PBEsol at r²SCAN's lattice gives the N<sub>O</sub>–Hf<sub>Zr</sub> complex in monoclinic zirconium(IV) oxide (P2<sub>1</sub>/c) (charge +2, at a 3-fold site of O, C1 symmetry, local vibrational mode: the only one, mainly a stretch of O-N) (remark: its lab check passed, but had no case like this) a vibrational frequency in the harmonic approximation of 1009 cm^-1.

LAK on r²SCAN geometries predicts that an In atom (with a share of the trapped electrons; neighbours O at 2.07, 2.15, 2.23 and 2.28 Å; nearest metal In at 2.83 Å; 3.31 Å from the defect) at interstitial H (charge -1; as a hydroxyl; nearest metals In at 2.6 Å, In at 3.0 Å, In at 3.0 Å, In at 3.3 Å and In at 3.3 Å) in amorphous ternary oxide containing indium and zinc in a mole ratio of 5 to 1 (remark: such values missed their lab check, which had only other elements; a learned potential made the glass; the structure isn't a minimum in HSE06; it may ionize in a larger cell; metals trap two of the electrons, and in HSE06 such forms are almost never as stable as charge +1; includes a lasting rearrangement of the glass; the sign means little, as η is near 1) has a ¹¹⁵In NMR quadrupolar coupling parameter C_Q of -304 MHz and an EFG asymmetry parameter η of 0.91.

PBEsol predicts that the point defect Be<sub>i</sub> in rhombohedral lanthanum aluminium oxide (R-3c) (lowest-energy structure on the migration pathway) (remark: rough, as the host's stress is far from linear; a rival form or path lies close; not checked against measurements) has a relaxation volume in charge state +2 with the Fermi level at the valence band maximum of 11.4 Å3 and a relaxation volume of the defect with charge +2, electron chemical potential at the CBM of 9.1 Å3.

r2SCAN predicts that the point defect In<sub>Zn</sub> in zinc-blende ZnS (remark: this charge state isn't settled) has a nearest-neighbour In–S distance, charge state 0 of 2.59 Å and an off-center displacement of In (charge state 0) of 0.16 Å.

r²SCAN + one-dimensional multiphonon theory with HSE06 coupling predicts that Hf on Si's site next to interstitial F in alpha-quartz SiO2 (P3221) (net spin 0 μB at charge +1 and 1 μB at charge 0, in a metastable form at charge +1) (remark: the same atoms are lower as another defect; one vibration describes it poorly; one charge would lose its carrier to a band; from an extrapolated curve; other routes probably dominate; such values missed their lab check badly, and real capture can be far faster) has an electron capture cross-section σ<sub>n</sub> at 300 K via direct multiphonon emission, defect charge q = +1 before capture of 3.4e-24 cm².

rev-vdW-DF2 gives an ordered monolayer of the thiol C12H23F3S (R-SH → RS* + H*, R = 12,12,12-trifluorododecyl, H* on a surface anion) on clean rutile SnO<sub>2</sub>(110) (molecules packed at 3.11 per nm², 2 to a cell) (remark: this kind of calculation missed its lab check; sensitive to the slab's thickness; such tilts were far too large) a tail tilt ⟨θ⟩ from the surface normal of 58 °.

LDA on r²SCAN+rVV10 geometries predicts that a shorted capacitor of wurtzite AlN (0001) between Ru(0001) electrodes (8 cation planes thick, hcp Ru strained to fit the film, abrupt single-domain model, with 1/3 N added for each outermost cation at its top interface, polarized away from the top interface) (remark: not checked against measurements; sensitive to the k-mesh in the reference capacitor) has a change in the top electron barrier on going from the stoichiometric to the off-stoichiometric interface of -0.48 eV.

RPBE gives tetragonal MoSi<sub>2</sub>(110) ∥ 3C-SiC(111) (Si-terminated) coincidence interface with Cu on an Si site (0.71 nm² of interface per solute atom, surface cell ratio 4:9, relative rotation 0.1°, residual SiC strain -2% / -2.3%) (remark: the same calculation in r2SCAN missed its lab check; an idealized interface, with no sites tried inside the SiC; includes a transfer of charge that parted faces wouldn't have) a Rice-Wang change in work of separation per solute atom, solute on the SiC fracture surface (negative if embrittling) of -0.08 eV.